Computed values

* ordered In0.75Al0.25Sb0.75P0.25 (space group Pmm2): WC (remark: doubtful: it includes the strain energy of another functional's geometry) formation energy referenced to the Pmm2 phases of In3AlP4 and In3AlSb4 31.71 meV per atom